We ran r2SCAN on B1 ZrN (spin-orbit: if heavy) and found that its electrical resistivity due to phonon scattering at 300 K in the direction of highest conductivity (r²SCAN plus any spin-orbit coupling correction) is 14.20 μΩ·cm, its maximum-to-minimum directional resistivity ratio from r2SCAN with any spin-orbit coupling correction is 1.00, its r2SCAN Ziman electron-phonon resistivity at 77 K, SOC-corrected where applicable is 1.37 μΩ·cm, its relative increase in electron-phonon resistivity with temperature at 300 K in r²SCAN (spin-orbit correction included, if any) is 0.421 % per K, its r2SCAN Drude scattering time τ of electrons at 300 K, including any SOC correction is 4.4 fs and its r2SCAN plasma energy including any spin-orbit correction is 8.90 eV.
We ran the RPA on the rivals' mixture (on r2SCAN's orbitals) on Li2AgBi (space group F-43m) and found that its RPA energy with respect to decomposition products is 15 meV/atom.